formula	system	functional	remark	initial-state ΔBE(Ga 1s) vs. the Ga mean in the defect-free film [eV]	initial-state contribution to the Ga 1s binding energy shift, referenced to the same atom with no defect present [eV]
amorphous InGaZnO4 (cooled at 3 K/ps)	Ga atom (bonded to 4 O; 3.54 Å from the defect) at an O vacancy (charge 0; the missing O was bonded to 3 In and 1 Zn; nearest metals Zn at 1.7 Å, In at 1.8 Å, In at 2.6 Å, In at 3.1 Å and In at 3.3 Å)	r2SCAN	not checked against measurements; a learned potential made the glass; with the core hole its sign may differ	-0.12	-0.01
amorphous indium-gallium oxide (1:1 In:Ga)	Ga atom (bonded to 4 O; 2.44 Å from the defect) at interstitial H (charge -1; as a hydroxyl; nearest metals Ga at 2.4 Å, Ga at 2.4 Å, Ga at 2.6 Å, In at 2.9 Å and In at 3.1 Å)	r2SCAN	not checked against measurements; a learned potential made the glass; it may ionize in a larger cell; metals trap two of the electrons, and in HSE06 such forms are almost never as stable as charge +1; includes a lasting rearrangement of the glass; without the cell's charged background, about 0.2 eV higher per unit of positive charge; with the core hole its sign may differ	-0.08	-0.10
amorphous Ga-Zn oxide (Ga:Zn = 1:2)	Ga atom (bonded to 4 O; 3.44 Å from the defect) at interstitial H (charge -1; as H on metal; nearest metals Zn at 1.6 Å, Zn at 1.7 Å, Zn at 2.9 Å, Ga at 3.0 Å and Zn at 3.2 Å)	r2SCAN	not checked against measurements; a learned potential made the glass; usually not the lowest form at this charge; without the cell's charged background, about 0.2 eV higher per unit of positive charge; with the core hole its sign may differ	0.34	-0.08
amorphous 2:2:1 indium-gallium-zinc oxide	Ga atom (bonded to 4 O; 3.74 Å from the defect) at interstitial H (charge -1; as a hydroxyl; nearest metals In at 2.5 Å, Zn at 2.5 Å, In at 2.9 Å, Zn at 3.0 Å and In at 3.2 Å)	r2SCAN	not checked against measurements; a learned potential made the glass; metals trap two of the electrons, and in HSE06 such forms are almost never as stable as charge +1; includes a lasting rearrangement of the glass; without the cell's charged background, about 0.2 eV higher per unit of positive charge; with the core hole its sign may differ	-0.21	-0.29
amorphous 1:2:1 indium-gallium-zinc oxide	Ga atom (bonded to 4 O; 2.84 Å from the defect) at interstitial H (charge -1; as a hydroxyl; nearest metals Ga at 2.3 Å, Zn at 2.3 Å, In at 2.6 Å, Ga at 2.8 Å and Ga at 3.0 Å)	r2SCAN	not checked against measurements; a learned potential made the glass; it may ionize in a larger cell; metals trap two of the electrons, and in HSE06 such forms are almost never as stable as charge +1; without the cell's charged background, about 0.2 eV higher per unit of positive charge; with the core hole its sign may differ	-0.14	0.14
amorphous indium-gallium oxide (2:1 In:Ga)	Ga atom (bonded to 5 O; 2.55 Å from the defect) at interstitial H (charge +1; as a hydroxyl; nearest metals Ga at 2.4 Å, In at 2.4 Å, Ga at 2.6 Å, Ga at 2.6 Å and In at 2.8 Å)	r2SCAN	not checked against measurements; a learned potential made the glass; includes a lasting rearrangement of the glass; without the cell's charged background, about 0.2 eV higher per unit of positive charge; with the core hole its sign may differ	0.05	0.13
amorphous 1:3:6 indium-gallium-zinc oxide	Ga atom (bonded to 4 O; 3.23 Å from the defect) at an O vacancy (charge 0; the missing O was bonded to 1 Ga and 3 Zn; nearest metals Zn at 2.1 Å, Zn at 2.1 Å, Zn at 2.5 Å, Ga at 2.6 Å and Ga at 3.1 Å)	r2SCAN	not checked against measurements; a learned potential made the glass; with the core hole its sign may differ	0.30	0.04
amorphous Ga-Zn oxide (Ga:Zn = 5:1)	Ga atom (bonded to 4 O; 3.84 Å from the defect) at interstitial H (charge +1; as a hydroxyl; nearest metals Ga at 2.5 Å, Ga at 2.5 Å, Zn at 2.6 Å, Zn at 2.9 Å and Ga at 3.1 Å)	r2SCAN	not checked against measurements; a learned potential made the glass; without the cell's charged background, about 0.2 eV higher per unit of positive charge; with the core hole its sign may differ	0.41	0.13
amorphous Ga2O3	Ga atom (bonded to 4 O; 3.92 Å from the defect) at an O vacancy holding one H (charge +1; as H on metal; the missing O was bonded to 4 Ga; nearest metals Ga at 1.8 Å, Ga at 2.1 Å, Ga at 2.2 Å, Ga at 2.3 Å and Ga at 3.4 Å)	r2SCAN	not checked against measurements; a learned potential made the glass; without the cell's charged background, about 0.2 eV higher per unit of positive charge; with the core hole its sign may differ	-0.29	0.15
amorphous 2:1:1 indium-gallium-zinc oxide	Ga atom (bonded to 4 O; 3.98 Å from the defect) at an O vacancy (charge +2; the missing O was bonded to 1 In and 2 Ga; nearest metals In at 2.0 Å, Ga at 2.6 Å, Ga at 2.7 Å, Zn at 3.1 Å and Zn at 3.3 Å)	r2SCAN	not checked against measurements; a learned potential made the glass; without the cell's charged background, about 0.2 eV higher per unit of positive charge; with the core hole its sign may differ	-0.06	0.29
amorphous 2:1:2 indium-gallium-zinc oxide	Ga atom (bonded to 4 O; 3.61 Å from the defect) at an O vacancy (charge 0; the missing O was bonded to 1 In, 1 Ga and 2 Zn; nearest metals Zn at 1.6 Å, Ga at 1.8 Å, Zn at 1.8 Å, In at 2.9 Å and Zn at 3.4 Å)	r2SCAN	not checked against measurements; a learned potential made the glass; with the core hole its sign may differ	0.12	0.00
amorphous Ga-Zn oxide (Ga:Zn = 2:1)	Ga atom (bonded to 4 O; 2.44 Å from the defect) at an O vacancy holding one H (charge -1; as H on metal; the missing O was bonded to 2 Ga and 2 Zn; nearest metals Ga at 1.1 Å, Ga at 1.7 Å, Zn at 2.5 Å, Ga at 3.2 Å and Zn at 3.4 Å)	r2SCAN	not checked against measurements; a learned potential made the glass; metals trap two of the electrons, and in HSE06 such forms are almost never as stable as charge +1; includes a lasting rearrangement of the glass; without the cell's charged background, about 0.2 eV higher per unit of positive charge; with the core hole its sign may differ	-0.24	-0.26